Simulation summary

Crystal & Symmetry & System & Theory & Remark & Ideal tensile strength σ$_{ideal}$ at the first Cauchy stress maximum [GPa] \\
\hline
tungsten diselenide (WSe$_{2}$) & P6$_{3}$/mmc & 2H phase, stretched in the [10$\bar{1}$0] direction, transverse and shear stresses relaxed & rev-vdW-DF2 & the same calculation in r2SCAN+rVV10 missed its lab check & 22.8 \\